gaseous MoCl3(NCMe)2⁻, in loosely held pieces, anion of: bis(acetonitrile)trichloromolybdenum by ωB97M-V//ωB97X-D3(BJ) -> ground-state spin multiplicity 5
gaseous Cr(CO)5(py), py: pyridine by ωB97M-V//PBE0-D3(BJ) -> ground-state spin multiplicity 1
gaseous IrCp(chd), chd: 1,3-cyclohexadiene by ωB97M-V//PBE0-D3(BJ) -> ground-state spin multiplicity 1
gaseous MoH(CO)2⁺, cation of: dicarbonylhydridomolybdenum by ωB97M-V//ωB97X-D3(BJ) (remark: a ground state's spin is unsure) -> ground-state spin multiplicity 3
gaseous RhCp(CO)(N2)⁺, cation of: carbonyl(cyclopentadienyl)(dinitrogen)rhodium by ωB97M-V//ωB97X-D3(BJ) -> ground-state spin multiplicity 2
gaseous WCl2Br2⁻, anion of: dibromodichlorotungsten by ωB97M-V//ωB97X-D3(BJ) -> ground-state spin multiplicity 4
gaseous PtOF⁻, anion of: fluorooxoplatinum by ωB97M-V//ωB97X-D3(BJ) -> ground-state spin multiplicity 3
gaseous Ir(C5Me5), name: (pentamethylcyclopentadienyl)iridium by ωB97M-V//ωB97X-D3(BJ) (remark: a ground state's spin is unsure) -> ground-state spin multiplicity 3
gaseous Pd(OH)⁺, cation of: hydroxopalladium by ωB97M-V//ωB97X-D3(BJ) -> ground-state spin multiplicity 3
gaseous TiCpH, name: (cyclopentadienyl)hydridotitanium by ωB97M-V//ωB97X-D3(BJ) -> ground-state spin multiplicity 3
gaseous WO(OMe)2, name: dimethoxooxotungsten by ωB97M-V//ωB97X-D3(BJ) -> ground-state spin multiplicity 1
gaseous [AgEt]2 by ωB97M-V//PBE0-D3(BJ) -> ground-state spin multiplicity 1